bare W(110) versus amorphous Si3N4 with 4.3 NH2 and 4.3 NH per nm², initial uptake of bis(cyclopentadienyl)dihydridomolybdenum after the inhibitor bis(dimethylamino)dimethylsilane (100 Pa; a full layer wherever it stays), precursor at 10 Pa by transition-state theory on optB88-vdW//r²SCAN+rVV10 (no better than guessing on published processes) (remark: r2SCAN+rVV10 missed its lab check on sticking probabilities; first steps on ideal surfaces, not a film's selectivity; one patch of a glass that a learned potential made; the slab has a lower form; this approach missed its lab check on selectivity; uptake on W(110) may be too high) -> log10 of the uptake rate on W(110) over that on Si3N4 (150 °C) 8.9, log10 of the uptake rate on W(110) over that on Si3N4 (250 °C) 7.3, log10 of the uptake rate on W(110) over that on Si3N4 (350 °C) 6.2
gas-phase reaction AsMe2 → AsMe + Me by ωB97M-V//PBE0-D3(BJ) -> bond dissociation enthalpy at 298 K 251.8 kJ/mol, Gibbs energy of reaction at 298 K and 1 bar 210 kJ/mol, Gibbs energy of reaction at 500 K and 1 bar 180 kJ/mol, Gibbs energy of reaction at 700 K and 1 bar 151 kJ/mol
H3PO4-aided aqueous reaction of water with the SiO2 model cluster Si(OSiH3)2(OH)-OSiH3 that breaks the Si–O bond, plus 3 explicit H2O, etchant conc. 1 M, proceeding associatively by LC-ωPBE-D3(BJ)/SMD//B3LYP-D4 (remark: this method missed its lab check; the change with temperature is unreliable) -> log10 of the Eyring rate per bond in s⁻¹ (80 °C, 1 mol/L of etchant) 1.2, log10 of the Eyring rate per bond in s⁻¹ (160 °C, 1 mol/L of etchant) 1.2
a 5-layer stack of WSe2 in AbA BcB CaC AbA BaB stacking, sites lettered from the bottom, anions in capitals by r²SCAN+rVV10 (remark: not checked against measurements) -> interlayer binding energy (per interface) 22.05 meV/Å², electrostatic potential step (vacuum above minus below) -145.7 mV, out-of-plane 2D polarization (positive upward) -1.290 pC/m
an adlayer of atomic N on Si-terminated TaSi2(10-12), 1.53 nm² cell by rev-vdW-DF2 (remark: the surface itself rearranges; at best metastable in rev-vdW-DF2; lies above a mixture of thinner and denser layers in rev-vdW-DF2; may be far too high, as forms that rebuild the surface were set aside) -> work function (11.1 per nm²) 4.92 eV, mean Bader charge per adsorbate (11.1 per nm²) -1.91 e, work function (13.8 per nm²) 5.42 eV, mean Bader charge per adsorbate (13.8 per nm²) -1.98 e
(0001) face of alpha-quartz SiO2 bearing 9.7 geminal silanols per square nanometer, etch step (*O)2SiF2 + MeOH(g) → (*O)SiF2(OCH3) + *OH (MeOH breaking the Si-O back bond), simulation box with 1.44 nm² in-plane area by rev-vdW-DF2//r²SCAN+rVV10 (remark: r2SCAN+rVV10 missed its lab check on barriers; a higher saddle may lie on the way) -> activation barrier (from the adsorbed state) 1.23 eV, transition-state energy (relative to the separated reactants) 0.45 eV, reverse barrier 0.70 eV
surface reaction SiH2CH2CHCH2_ads → CH2CHCH2_ads + SiH2_ads on CoSi2(111), Si termination by rev-vdW-DF2 (remark: not checked against measurements) -> reaction energy (each species adsorbed separately) -0.01 eV
aqueous cleavage of the Si-N bond of Si(NHSiH3)3-NH2 (a cluster model of silicon nitride) by HO2⁻ (keeping its O-O bond), 3 additional explicit waters, etchant concentration 1 mol/L, associative mechanism, alternative to the lowest-energy path located by LC-ωPBE-D3(BJ)/SMD//B3LYP-D4 (remark: this method missed its lab check; ωB97M-V's Si-N barriers are far below those from measured etch rates) -> Gibbs energy barrier at 25 °C (largest rise from the reactants or any minimum reached first) 51.6 kJ/mol
aqueous cleavage of the Si-Si bond of SiH-Si across the dimer of a nine-atom cage cut from Si(100) and capped with H (a cluster model of silicon) by water, 3 additional explicit water molecules, pure water, direct pathway without an adduct by ωB97M-V/SMD//B3LYP-D4 (remark: this method missed its lab check) -> Gibbs energy of the reactant complex relative to the separated reactants (25 °C) 21.5 kJ/mol, Gibbs energy of the first transition state relative to the separated reactants (Si-O forms, Si-Si breaks and H transfer, 25 °C) 96.8 kJ/mol, Gibbs energy of the intermediate relative to the separated reactants (with the bond broken and a new group on the center, 25 °C) 90.1 kJ/mol, Gibbs energy of the second transition state relative to the separated reactants (2 H transfers, 25 °C) 95.3 kJ/mol, Gibbs energy of the product complex relative to the separated reactants (25 °C) -34.4 kJ/mol
amorphous Ga-Zn oxide (Ga:Zn = 5:1), O atom (bonded to 3 Ga; 3.94 Å from the defect) at an O vacancy holding one H (charge +1; as H on metal; the missing O was bonded to 3 Ga; nearest metals Ga at 1.7 Å, Ga at 1.8 Å, Ga at 2.2 Å, Ga at 3.5 Å and Ga at 3.5 Å) by r²SCAN (remark: such values missed their lab check; a learned potential made the glass) -> quadrupole coupling C_Q of ¹⁷O 4.88 MHz, field-gradient asymmetry η 0.33
a free-standing (100) film of 5 cation layers cut from cubic (Fm-3m) HfO2, bare, held to its symmetry by one-shot HSE06 on r²SCAN+rVV10 orbitals and geometries (remark: not checked against measurements; keeps its phase only while its symmetry is held; the k-mesh can miss a band edge) -> electron affinity (from the bulk band edge, mean of both faces) 3.33 eV
SiOCN glass (H atomic fraction 11%, model stoichiometry Si40O40N18C10H14), reaction Si-N + NH3 → Si-NH2 + H-N of one molecule with one Si-N bond, Si–N scission at a site chosen as representative, 1.73 Å bond, target Si bound to 2 O, 1 N and 1 C, leaving-group N shared by 3 Si with its other bonds at 116° and 118° to the cleaved one by rev-vdW-DF2 on r²SCAN+rVV10 geometries (remark: the same calculation in r2SCAN+rVV10 missed its lab check on reaction energies; the glass is a bond-switching model; the attacked bond doesn't fully break) -> reaction energy (from the free gas and the empty glass, negative if favourable) 1.73 eV
acetylacetonate transfer from adsorbed Al(N(CH3)2)(acac) to the Al/Ir-terminated IrAl(110) surface leaving adsorbed Al(N(CH3)2), acac: acetylacetonate by rev-vdW-DF2 (remark: the saddle has no imaginary mode on a rigid slab; the surface itself rearranges; a much lower path may exist; DFT didn't follow the whole path) -> Al-O distance in the transition state (breaking bond) 2.89 Å, net Bader charge on the adsorbate in the transition state -0.78 e, zero-point correction to the forward barrier -0.07 eV
Sc2Pt3Si2 (Pbam, no. 55), r²SCAN geometry, c < a < b setting by r²SCAN + spin-orbit coupling -> ballistic conductance per area (across the (111) plane) 0.159 ×10¹⁵ S/m²
Ce in place of Hf at the 180° domain wall on (010) in polar orthorhombic (Pca21) HfO2, with the tetragonal pattern kept and the polar layers in register, charge 0, defect at (0, 0, 0) of the non-polar parent's cell, one defect per 53 Å² of wall, wall moving with oxygen staying in its cation tetrahedron by r²SCAN on r²SCAN+rVV10 geometries (remark: not checked against measurements) -> barrier for the wall to step through the defect (easier direction) 0.057 eV, barrier for the wall to step through the defect (harder direction) 0.326 eV, highest overall climb for the wall to pass the defect (easier direction) 0.528 eV, highest overall climb for the wall to pass the defect (harder direction) 0.553 eV, barrier for the same area of wall without the defect 0.282 eV
wet-etch step in which HF in water breaks the SiH(OH)-Si bond on a Si(100)-like edge of the H-capped Si10 cage, plus 3 explicit H2O, etchant conc. 1 M, proceeding associatively by r²SCAN-D4/SMD//B3LYP-D4 (remark: this method missed its lab check; in ωB97M-V/SMD it lies below a neighboring minimum, so is no barrier from that side) -> Gibbs energy of the first transition state relative to the separated reactants (Si-F forms and 2 H transfers, 25 °C) 45.6 kJ/mol